1. LiHgAsO4 in Pnma: optB86b-vdW magnetic moment 0.0 μB/atom
2. In24GaAl7N32 in P1: r²SCANh magnetic moment 0.0 μB/atom
3. Sc2Nb3Si3 in Cmcm: r2SCAN magnetic moment 0.0 μB/atom
4. In32P31N in P-43m: r²SCAN+rVV10 magnetic moment 0.0 μB/atom
5. LaIrGe3 in I4mm: r2SCAN magnetic moment 0.0 μB/atom
6. NaInS2 in R-3m: r²SCAN+rVV10 magnetic moment 0.0 μB/atom
7. hexagonal perovskite Ba3MgRu2O9: r2SCAN magnetic moment 0.0 μB/atom
8. PdBe16Sn15As32 in P-4: r2SCAN magnetic moment 0.0 μB/atom